Calculated properties

Formula  Case  Functional  Remark  Result
SiHBr₃* → SiBr₃* + H* on the Si-terminated tetragonal MoSi₂(112) surface  -  rev-vdW-DF2  this method missed its lab check  forward activation barrier from the adsorbed reactant 0.39 eV; transition-state energy referenced to the vapour-phase reactant -0.12 eV
the reaction SiI3N(CH3)2* → N(CH3)2* + SiI3* on Si-terminated C49-TiSi2(021) (axes a < c < b)  -  optB88-vdW//rev-vdW-DF2  the same calculation in rev-vdW-DF2 missed its lab check; only an estimate, as no saddle converged  forward activation barrier from the adsorbed reactant 1.28 eV; transition-state energy referenced to the vapour-phase reactant 0.31 eV
HCOOH* → HCO* + OH* on Mo(110) precovered with 7.1 F atoms/nm²  1.12 nm² cell  r²SCAN+rVV10//rev-vdW-DF2  the same calculation in rev-vdW-DF2 missed its lab check on clean surfaces' barriers; the layer rearranges into a higher form than its reference, and a lower one may exist; the barrier may be too high, as the path starts above the reactants' lowest state  forward activation barrier from the adsorbed reactant 0.61 eV; reverse reaction barrier with respect to separately adsorbed products 1.80 eV
reaction Al(Me-amd)* → Al* + Me-amd* on Ni(111)  Me-amd: N,N'-dimethylacetamidinate  RPBE//rev-vdW-DF2  DFT didn't follow the whole path  forward activation barrier from the adsorbed reactant 1.87 eV
the reaction CH3CH* → CH3C* + H* on Si-terminated Mo3Si(110)  -  optB88-vdW//rev-vdW-DF2  the same calculation in rev-vdW-DF2 missed its lab check  forward activation barrier from the adsorbed reactant 0.45 eV
elementary step CH₂NH₂* → CH₂NH* + H* on the Si-terminated (210) surface of HfSi (cell with b < c < a)  -  r²SCAN+rVV10//rev-vdW-DF2  the same calculation in rev-vdW-DF2 missed its lab check  forward activation barrier from the adsorbed reactant 1.12 eV
reaction Ta((CH3)3CN)(CH3NCH2)(N(CH3)2)2* → Ta((CH3)3CN)(N(CH3)2)2* + CH3NCH2* on N-terminated ε-TaN(10-11)  -  r²SCAN+rVV10//rev-vdW-DF2  the same calculation in rev-vdW-DF2 missed its lab check  forward activation barrier from the adsorbed reactant 0.29 eV
CHNH₂_ads → NH₂_ads + CH_ads on Mo₂N(001) (β phase, Mo/N surface termination)  -  rev-vdW-DF2  this method missed its lab check  forward activation barrier from the adsorbed reactant 0.49 eV
surface reaction C₂H₄* → CH₂CH* + H* on the Si-terminated IrSi(011) surface (axes b < a < c)  -  optB88-vdW//rev-vdW-DF2  the same calculation in rev-vdW-DF2 missed its lab check  forward activation barrier from the adsorbed reactant 0.77 eV; transition-state energy referenced to the vapour-phase reactant -0.31 eV
loss of one H atom from adsorbed CH₂N to the surface, forming HCN* and H*, on Al-terminated Al₃Ta(110)  -  rev-vdW-DF2  this method missed its lab check  forward activation barrier from the adsorbed reactant 1.56 eV
the reaction Ru(C2H5)(CO)* → Ru(CO)* + C2H5* on Ru(10-15)  -  r²SCAN+rVV10//rev-vdW-DF2  the same calculation in rev-vdW-DF2 missed its lab check  forward activation barrier from the adsorbed reactant 0.34 eV
loss of one H atom from adsorbed CH₃CH₂C to the surface, forming CH₃CHC* and H*, on Al-terminated Al₃Ti(110)  -  r²SCAN+rVV10//rev-vdW-DF2  the same calculation in rev-vdW-DF2 missed its lab check  forward activation barrier from the adsorbed reactant 0.57 eV
elementary step CH₃NCH₂* → CH₃NCH* + H* on the Si-terminated (210) surface of TiSi (cell with b < c < a)  -  r²SCAN+rVV10//rev-vdW-DF2  the same calculation in rev-vdW-DF2 missed its lab check  forward activation barrier from the adsorbed reactant 0.79 eV; transition-state energy referenced to the vapour-phase reactant -0.99 eV
reaction C2H4* → 2 CH2* on Ni-terminated δ-Ni2Si(100) (axes b < a < c)  -  RPBE//rev-vdW-DF2  -  forward activation barrier from the adsorbed reactant 2.01 eV; transition-state energy referenced to the vapour-phase reactant 1.23 eV
dissociation of adsorbed CH₂NH into adsorbed CHNH and H on the Hf/N-terminated HfN(100) surface  -  optB88-vdW//rev-vdW-DF2  the same calculation in rev-vdW-DF2 missed its lab check; the program warned about an electronic state  forward activation barrier from the adsorbed reactant 0.70 eV; transition-state energy referenced to the vapour-phase reactant -1.44 eV
the reaction Ir(MeCp)(cod)* → Ir(cod)* + (MeCp)* on Ir(111)  cod: 1,5-cyclooctadiene  rev-vdW-DF2  this method missed its lab check; the saddle is mainly another motion than the bond's breaking  forward activation barrier from the adsorbed reactant 0.92 eV; transition-state energy referenced to the vapour-phase reactant -0.38 eV
the reaction CHNH2* → NH2* + CH* on Si-terminated NiSi2(111)  -  RPBE//rev-vdW-DF2  -  forward activation barrier from the adsorbed reactant 1.23 eV
CNH₂(a) → NH₂(a) + C(a), TiN(100), N/Ti termination  -  r²SCAN+rVV10//rev-vdW-DF2  the same calculation in rev-vdW-DF2 missed its lab check  forward activation barrier from the adsorbed reactant 0.59 eV
the reaction RhO(MeCp)* → RhO* + (MeCp)* on Rh(111)  -  rev-vdW-DF2  this method missed its lab check; close to its periodic image, so may depend on the cell's size; DFT didn't follow the whole path  forward activation barrier from the adsorbed reactant 0.70 eV
SiH₃CH₃* → CH₃* + SiH₃* reaction on silicon-terminated PtSi(011) (axes b < a < c)  -  optB88-vdW//rev-vdW-DF2  the same calculation in rev-vdW-DF2 missed its lab check  forward activation barrier from the adsorbed reactant 1.33 eV; transition-state energy referenced to the vapour-phase reactant 0.95 eV
the reaction CH2CH2OH* → CH2CHOH* + H* on Pt(111)  -  rev-vdW-DF2  this method missed its lab check  forward activation barrier from the adsorbed reactant 0.46 eV
reaction Sc(Me-amd)* → Sc* + Me-amd* on Sc/Si-terminated ScSi(010) (axes c < a < b)  Me-amd: N,N'-dimethylacetamidinate  RPBE//rev-vdW-DF2  the program warned about an electronic state  forward activation barrier from the adsorbed reactant 1.24 eV
the reaction Co(acac)3* → Co(CH3C(O)CHC(CH2)O)(acac)2* + H* on Si-terminated CoSi2(111)  acac: acetylacetonate  r²SCAN+rVV10//rev-vdW-DF2  the same calculation in rev-vdW-DF2 missed its lab check  forward activation barrier from the adsorbed reactant 0.87 eV; transition-state energy referenced to the vapour-phase reactant -0.40 eV
CHCHCHC* → CHCHC* + CH* step on the Si-terminated ZrSi₂(021) slab (bulk axes ordered c < a < b)  -  r²SCAN+rVV10//rev-vdW-DF2  the same calculation in rev-vdW-DF2 missed its lab check  forward activation barrier from the adsorbed reactant 1.30 eV
reaction AlH(Me-amd)* → Al(Me-amd)* + H* on Al/Ni-terminated NiAl(110)  Me-amd: N,N'-dimethylacetamidinate  r²SCAN+rVV10//rev-vdW-DF2  the same calculation in rev-vdW-DF2 missed its lab check  forward activation barrier from the adsorbed reactant 0.12 eV
the reaction HCHO* → CH2* + O* on Si-terminated TaSi2(10-12)  -  r²SCAN+rVV10//rev-vdW-DF2  the same calculation in rev-vdW-DF2 missed its lab check; the surface itself rearranges  forward activation barrier from the adsorbed reactant 0.89 eV; transition-state energy referenced to the vapour-phase reactant -1.30 eV
H-transfer step from adsorbed CH₃CHCH₂ to the W(110) surface, CH₃CHCH₂* → CH₃CHCH* + H*  -  optB88-vdW//rev-vdW-DF2  the same calculation in rev-vdW-DF2 missed its lab check  forward activation barrier from the adsorbed reactant 0.31 eV; transition-state energy referenced to the vapour-phase reactant -1.37 eV
dissociation of adsorbed SiHCl₂ into adsorbed SiHCl and Cl on the Co/Si-terminated CoSi(100) surface  -  optB88-vdW//rev-vdW-DF2  the same calculation in rev-vdW-DF2 missed its lab check  forward activation barrier from the adsorbed reactant 0.20 eV
the reaction SiIOCH(CH2N(CH3)2)(CH3)* → SiOCH(CH2N(CH3)2)(CH3)* + I* on Ni/Si-terminated NiSi(111)  -  r²SCAN+rVV10//rev-vdW-DF2  the same calculation in rev-vdW-DF2 missed its lab check  forward activation barrier from the adsorbed reactant 0.04 eV
amidinate ligand loss Al(Me-amd)(CH₃)* → Al(CH₃)* + Me-amd* on mixed Al/Rh-terminated RhAl(110)  Me-amd: N,N'-dimethylacetamidinate  r²SCAN+rVV10//rev-vdW-DF2  the same calculation in rev-vdW-DF2 missed its lab check  forward activation barrier from the adsorbed reactant 0.29 eV
amidinate ligand loss Al(Me-amd)Cl₂* → AlCl₂* + Me-amd* on mixed Al/Ir-terminated IrAl(110)  Me-amd: N,N'-dimethylacetamidinate  rev-vdW-DF2  this method missed its lab check  forward activation barrier from the adsorbed reactant 0.16 eV; transition-state energy referenced to the vapour-phase reactant -1.96 eV
loss of one I atom from adsorbed SiBrI₃ to the surface, forming SiBrI₂* and I*, on Si-terminated NbSi₂(101̄2)  -  r²SCAN+rVV10//rev-vdW-DF2  the same calculation in rev-vdW-DF2 missed its lab check; it probably has a faster way to split  forward activation barrier from the adsorbed reactant 0.05 eV; transition-state energy referenced to the vapour-phase reactant -0.75 eV